Crystal & Case & Method & Remark & log_10 K (25 °C) & Standard reaction Gibbs energy at 25 °C [kJ mol⁻¹] \\
\hline
reaction of [CrO2(OH)2] with C2H2O4 in water to give [CrO2(C2O4)(H2O)] and H2O & ligand, in any protonation state: oxalate & ωB97M-V/SMD//B3LYP-D4 with no outer waters & not checked against measurements, and ωB97M-V/SMD's mean absolute error on binding constants is 9.3 log units & -4.8 & 27.5 \\